Computed values

Crystal & System & Theory & Remark & Dopant or impurity segregation energy, bulk Rh substitutional site as zero (negative if trapped) [eV] \\
\hline
S solute at the Σ9(114)[1-10] STGB in fcc Rh & most stable interstitial segregation site, A = 1.23 nm² per solute atom & DFT (r2SCAN) & this method missed its lab check & -0.98 \\
F at the coincidence interface of Rh(111) with N-terminated TiN(111) & substituting on the most compressed Rh site, one solute atom per 1.00 nm², matched at 16:13 surface cells, rotated by 13.9°, TiN strained by -0.4% and -0.4% & DFT (r2SCAN) & not checked against measurements; an idealized interface, with no sites tried inside the TiN; a lower, rearranged form isn't counted & -1.47 \\
P at the Rh(111)/N-terminated wurtzite AlN(000-1) coincidence interface & most open Rh site, solute density 1/0.75 nm⁻², coincidence cell 4:3, twist 30°, ε(AlN) = -0.1%, -0.1% & DFT (r2SCAN) & not checked against measurements; an idealized interface, with no sites tried inside the AlN & -1.67 \\